Computed values

crystal; space group; system; functional; remark; result
Hg-Ga-Al compound Hg2GaAl; C2/m; -; PBEsol; -; wavenumber of the lowest-lying optical phonon at the Brillouin zone centre (negative if imaginary) 52.30 cm⁻¹
V2MoFe; Fm-3m; on the lattice of V2CrFe; r2SCAN+SOC; -; "average DOS within approximately ±0.2 eV of the Fermi level 0.380 states/eV per atom; maximum atom-resolved spin moment 0.008 Bohr magnetons"
NaIn3; I4/mmm; -; PBEsol; -; formation enthalpy -0.09 eV per atom
copper carbide Cu3C; P6322; -; HSE06; -; mean atomic volume 11.4 Å³/atom
Cu-Au-Ag-In compound CuAuAgIn; P42/mmc; -; r2SCAN+SOC; -; formation enthalpy -0.06 eV per atom
BaPO3; R3m; -; r2SCAN; doubtful; harmonic mean of the directional hole effective masses 6.633 m₀
ZnPd2In; Fm-3m; -; r2SCAN+SOC; -; average DOS within approximately ±0.2 eV of the Fermi level 0.350 states/eV per atom
scandium aluminum nitride Sc2AlN3; P-3m1; ε_biax = +2.4% in the (0001) plane, all other strains zero; PET-OMat-S (machine-learned potential); -; "energy difference ΔE with respect to the unstrained lattice 18.82 meV atom⁻¹; average in-plane stress (tensile positive) 11.43 GPa"